Formula, Symmetry, System, Method, Result
ThCr2Si2-type BaPd₂As₂, -, -, DFT-r2SCAN, "near-Fermi-level density of states (DOS, window half-width ≈ 0.2 eV) 0.437 states/eV per atom"
orthorhombic BaPbZr₂O₆, No. 25, +1.5% biaxial strain in the (100) plane, DFT-PBEsol, lattice constant a 4.120 Å; b lattice parameter 8.435 Å; lattice constant c 4.259 Å; volumetric mass density 6.988 g/cm³; mean nearest-neighbour distance 2.176 Å; shortest bond length from O to its first coordination sphere 2.001 Å
ZrZn, Pm-3m, -, DFT-r2SCAN, "near-Fermi-level density of states (DOS, window half-width ≈ 0.2 eV) 0.232 states/eV per atom; average band velocity magnitude at EF 3.509 10⁵ m/s"
rhombohedral ordered Ge₁.₅Si₁.₅N₄, No. 146, -0.75% uniaxial strain along [0001], HSE06@PBE, calculated lowest direct bandgap 4.718 eV